DFT results

clean (110) facet of W, reaction [C5H4N]* + Ru(EtCp)2 → EtCp* + [C5H4N]Ru(EtCp)* (Ru(EtCp)2 = bis(ethylcyclopentadienyl)ruthenium) at a full inhibitor layer of pyridine (bound by pyridine → C5H4N* + ½ H2; 4.7 per nm²), less one molecule per cell,, supercell area 1.48 nm², p_gas = 10 Pa by transition-state theory on r2SCAN+rVV10 (remark: not checked against measurements; from a constrained structure, not a true saddle; with estimated vibrations) => log10 of the pre-exponential factor for the reaction from the adsorbed state in s⁻¹ at 250 °C 12.6, log k (base 10, k in s⁻¹) for the surface reaction from the adsorbed state at 250 °C -18.5
methylated a-SiO2 (SiOCH model) with 2.8 Si-CH3 and 1.4 OH per nm², reaction O-H* + SiH2I2 → O-SiHI2* + H2, supercell area 1.45 nm², p_gas = 10 Pa by transition-state theory on r2SCAN+rVV10 (remark: this method missed its lab check on sticking probabilities; one patch of a glass that a learned potential made; the slab may have a lower form; with estimated vibrations) => log10 of the pre-exponential factor for the reaction from the adsorbed state in s⁻¹ at 250 °C 11.2, log k (base 10, k in s⁻¹) for the surface reaction from the adsorbed state at 250 °C -1.8
clean (0001) facet of Ru, reaction Ru(C6H6)(chd) → Ru(chd)* + C6H6* (Ru(C6H6)(chd) = (benzene)(1,3-cyclohexadiene)ruthenium) at a full inhibitor layer of butanethiol (bound by BuSH → C4H9S* + ½ H2; 5.7 per nm²), less one molecule per cell,, supercell area 1.57 nm², p_gas = 10 Pa by transition-state theory on r2SCAN+rVV10 (remark: not checked against measurements; a structure isn't fully relaxed; an upper limit; from a constrained structure, not a true saddle; the true top may be higher; with estimated vibrations) => log10 of the pre-exponential factor for the reaction from the adsorbed state in s⁻¹ at 250 °C 11.9, log k (base 10, k in s⁻¹) for the surface reaction from the adsorbed state at 250 °C -5.9
a-Si3N4 with 4.3 NH2/nm² and 4.3 NH/nm², reaction Mo(CO)6 → MoC6O6(NH2)* (in which the surface's Si-N bond parts, with what it took from the surface in brackets) at a full inhibitor layer of 1,2,4-triazole (bound by triazole + NH2* → C2H2N3* + NH3; 3.4 per nm²), supercell area 1.16 nm², p_gas = 10 Pa by transition-state theory on r2SCAN+rVV10 (remark: not checked against measurements; its edge-sharing tetrahedra may be unusually reactive; one patch of a glass that a learned potential made; the slab has a lower form; with estimated vibrations) => log10 of the pre-exponential factor for the reaction from the adsorbed state in s⁻¹ at 250 °C 12.2, log k (base 10, k in s⁻¹) for the surface reaction from the adsorbed state at 250 °C -6.4